- MgSiO₃ (No. 2): r²SCAN ΔH_f -3.03 eV per atom; vs observed: MgSiO3 (orthoenstatite, Pbca): formation enthalpy -1546 kJ/mol (298 K)
- Ti₅Ta₂Si₂N₁₀ (No. 164): GGA-PBEsol D_calc 7.03 g/cm³, ΔE vs. competing phases 23 meV per atom, density of states at the Fermi energy 0.21 per eV per atom